First-principles data

[r²SCAN] Fe3V3O8 (space group R-3m, rhombohedral): net magnetic moment = 0.50 μB/atom
[r²SCAN] CaEu2Te3 (space group P-3m1, trigonal) (remark: the magnetic order is undecided): net magnetic moment = 2.33 μB/atom
[r²SCAN] Tl2SnCl6 (space group Fm-3m, cubic): shear modulus = 9 GPa, Young's modulus = 23 GPa
[r²SCAN] Sr2NiIrO6 (space group I4/m, tetragonal): calculated least direct gap = 0.71 eV
[r²SCAN] Pd2P2O7 (space group C2/m, monoclinic): volume = 15.0 Å³/atom
[GGA-PBE] Sm2MgPtO6 (space group P2_1/c, monoclinic): formation energy = -2.46 eV/atom
[r²SCAN+rVV10] BaNi3P (space group I4mm, tetragonal): formation energy = -0.32 eV/atom
[GGA-PBE] RhPSe (space group Pca2_1, orthorhombic): calculated band gap = 0.97 eV
[r²SCANh] ordered LiBr0.25Cl0.75 (space group I-42m, tetragonal): formation energy = -2.00 eV/atom
[r²SCAN+rVV10] NaTi2VSe4 (space group P-3m1, trigonal), element: Na: mean binding energy of the Na = 1.52 eV per atom, mean voltage for removing all the Na = 1.52 V, swelling with the Na, against the emptied crystal = 12.3 %, energy above rivals with all the Na removed = 85 meV per atom, mean binding energy of Na = 1.52 eV
[GGA-PBE] Li3Y3FeGe2 (space group P-62m, hexagonal): formation energy = -0.33 eV/atom
[GGA-PBE] SrMgSi2O6 (space group C2/c): calculated band gap = 4.85 eV